DFT results

[HSE06 on r2SCAN geometries] a-In–Ga–Zn–O with cation ratio In:Ga:Zn = 3:2:1, O atom (bonded to 3 In; 3.93 Å from the defect) at an O vacancy holding one H (charge -1; as H on metal; the missing O was bonded to 2 In and 1 Zn; nearest metals In at 2.0 Å, Zn at 2.3 Å, In at 2.5 Å, Ga at 2.8 Å and Ga at 3.4 Å) (remark: such values missed their lab check; a learned potential made the glass; it may ionize in a larger cell; metals trap two of the electrons, and in HSE06 such forms are almost never as stable as charge +1): quadrupole coupling C_Q of ¹⁷O = 4.92 MHz